DFT results

Within r2SCAN, Bi4O7 (space group P-1) is found to have a lowest zone-centre optic mode frequency (negative when imaginary) of 51.56 1/cm, a mean electronic dielectric constant ε∞ of 6.093 and a zero-frequency electronic refractive index (directional average) of 2.468. In5P3AsSb (space group R3m) was studied in PBEsol, where its lowest zone-centre optic mode frequency (negative when imaginary) equals 27.97 1/cm and its phonon thermal conductivity perpendicular to the c-axis at 300 K equals 10.44 W/m·K.